Bi3SbSTe5 (space group P1), neutral O interstitial, 30-atom cell by HSE06@PBE => computed largest gap near EF 0.599 eV, computed occupied-unoccupied gap 0.599 eV
ordered FeSe₀.₅Te₀.₅(100) slab (space group Pmmn), 7.8 Å thick film by DFT-PBEsol => average nearest-neighbor distance 2.391 angstrom, slab thickness between the outermost nuclei 8.084 angstrom, shortest interatomic distance d_min 2.319 angstrom